According to SevenNet-0 (machine-learned potential), a neutral Al interstitial in AgAl7 in R-3m (32-atom cell, Ag-rich) has a formation energy of 2.43 eV.
At the GGA-PBEsol level, a neutral Al-on-Y antisite (next to 5 Al, 6 Y and 4 Zn) in Y3Zn2Al3 in Cmcm (48-atom cell) shows a density of states within about 0.4 eV of the Fermi level of 0.637 states/eV per atom.
At the PET-OMAD-S (machine-learned potential) level, ScZrGa4 in Imm2 shows a formation energy of -0.62 eV/atom.
At the HISS level, the (0001) surface plane of MgZrO3 in R-3 (t_film = 9.4 Å) shows an ionization energy of 7.34 eV.
According to HSE06, the (110) surface plane of Sr2HgGe in Fm-3m (t_film = 10.9 Å) has a computed smallest direct gap of 0.460 eV.
According to r2SCAN-L, ZrFeNiPd3 in R3m has a density of states within about 0.4 eV of the Fermi level of 0.928 states/eV per atom, a spin polarisation near the Fermi level of -52.59 % and a largest spin moment on one atom of 3.079 μB.
At the mBEEF level, a neutral Sc vacancy defect (next to 7 Al, 1 In and 6 Sc) in Sc6InAl5 in Immm (24-atom supercell, elemental reference states) (remark: doubtful: it includes the strain energy of another functional's geometry) shows a formation energy of 0.92 eV.
According to sX-LDA, CsAuSe2S in C2/c has a computed band gap of 2.07 eV.